gas-phase bond fission of HfFCl3 yielding HfCl3 + F by B2GP-PLYP-D3(BJ)//ωB97X-D3(BJ) (remark: not checked against measurements) => bond dissociation energy at 0 K 6.85 eV
dissociation of gaseous Ta(SiCl3)Cl4 into TaCl4 and SiCl3 by PBE0-D3(BJ)//ωB97X-D3(BJ) (remark: not checked against measurements) => bond dissociation energy at 0 K 1.94 eV
gas-phase dissociation SiF2(NHtBu) → SiF2 + NHtBu by ωB97M-V//ωB97X-D3(BJ) (remark: not checked against measurements) => bond dissociation energy at 0 K 2.16 eV
gas-phase dissociation Ga(iPr)2 → Ga(iPr) + iPr by ωB97M-V//ωB97X-D3(BJ) (remark: not checked against measurements) => bond dissociation energy at 0 K 1.03 eV
gas-phase dissociation PdCp → Pd + Cp by PBE0-D3(BJ)//ωB97X-D3(BJ) (remark: not checked against measurements; a structure keeps a stray imaginary mode) => bond dissociation energy at 0 K 1.87 eV
the gas-phase dissociation Mo(iPrCp)H2 → Mo(iPrCp)H + H by ωB97M-V//ωB97X-D3(BJ) (remark: not checked against measurements; a ground state's spin is unsure) => bond dissociation energy at 0 K 2.84 eV
gas-phase bond fission of MoO2Cl2 yielding MoO2Cl + Cl by r²SCAN-D4//ωB97X-D3(BJ) (remark: not checked against measurements) => bond dissociation energy at 0 K 4.38 eV
the gas-phase dissociation La(NH2) → La + NH2 by PBE0-D3(BJ)//ωB97X-D3(BJ) (remark: not checked against measurements; an atom's spin-orbit lowering may be too small) => bond dissociation energy at 0 K 3.93 eV
gas-phase bond fission of CHFClBr yielding CHFBr + Cl by ωB97M-V//ωB97X-D3(BJ) (remark: not checked against measurements) => bond dissociation energy at 0 K 3.48 eV
the gas-phase dissociation Hf(MeCp)2Me(OMe) → Hf(MeCp)2Me + OCH3 by ωB97M-V//ωB97X-D3(BJ) (remark: not checked against measurements) => bond dissociation energy at 0 K 4.62 eV
gas-phase bond fission of WI6 yielding WI5 + I by r²SCAN-D4//ωB97X-D3(BJ) (remark: not checked against measurements; the neutral has a lower form) => bond dissociation energy at 0 K 0.94 eV
gas-phase bond fission of BOF yielding BO + F by B2GP-PLYP-D3(BJ)//ωB97X-D3(BJ) (remark: not checked against measurements) => bond dissociation energy at 0 K 6.86 eV
gas-phase dissociation ZrCl(OMe)2 → Zr(OMe)2 + Cl by B2GP-PLYP-D3(BJ)//ωB97X-D3(BJ) (remark: not checked against measurements; a ground state's spin is unsure) => bond dissociation energy at 0 K 5.52 eV
gas-phase dissociation BH2(NHtBu) → BH2 + NHtBu by CCSD(T)//ωB97X-D3(BJ) (remark: not checked against measurements) => bond dissociation energy at 0 K 5.84 eV
gas-phase dissociation IrMeF → IrF + CH3 by B2GP-PLYP-D3(BJ)//ωB97X-D3(BJ) (remark: not checked against measurements; includes a large, rough spin-orbit shift; a ground state's spin is unsure) => bond dissociation energy at 0 K 2.86 eV
the gas-phase dissociation PtO(OH)2 → Pt(OH)2 + O by B2GP-PLYP-D3(BJ)//ωB97X-D3(BJ) (remark: not checked against measurements; a ground state's spin is unsure) => bond dissociation energy at 0 K 3.46 eV
gas-phase dissociation InMe(iBu) → InMe + iBu by PBE0-D3(BJ)//ωB97X-D3(BJ) (remark: not checked against measurements) => bond dissociation energy at 0 K 0.96 eV
gas-phase dissociation ZnCl(Me-amd) → Zn(Me-amd) + Cl, Me-amd: N,N'-dimethylacetamidinato by PBE0-D3(BJ)//ωB97X-D3(BJ) (remark: not checked against measurements) => bond dissociation energy at 0 K 4.62 eV
gas-phase dissociation Si(NMe2)(OMe)2 → Si(OMe)2 + NMe2 by PBE0-D3(BJ)//ωB97X-D3(BJ) (remark: not checked against measurements) => bond dissociation energy at 0 K 1.97 eV
gas-phase dissociation Ta(NtBu)Cl3 → Ta(NtBu)Cl2 + Cl by r²SCAN-D4//ωB97X-D3(BJ) (remark: not checked against measurements) => bond dissociation energy at 0 K 4.97 eV
fragmentation of NbBr into niobium and bromine atoms in the vapor phase by B2GP-PLYP-D3(BJ)//ωB97X-D3(BJ) (remark: not checked against measurements; includes a large, rough spin-orbit shift) => bond dissociation energy at 0 K 4.01 eV
dissociation of gaseous CoCl(NH2) into CoCl and NH2 by CCSD(T)//ωB97X-D3(BJ) (remark: not checked against measurements; spin-contaminated) => bond dissociation energy at 0 K 3.61 eV
gas-phase dissociation n-C3F7OCH3 → CF3CF2CF2OCH2 + H, parent molecule: heptafluoropropyl methyl ether by ωB97M-V//ωB97X-D3(BJ) (remark: not checked against measurements) => bond dissociation energy at 0 K 4.28 eV
the gas-phase dissociation MoCpH2 → MoCpH + H by CCSD(T)//ωB97X-D3(BJ) (remark: not checked against measurements; a ground state's spin is unsure) => bond dissociation energy at 0 K 2.74 eV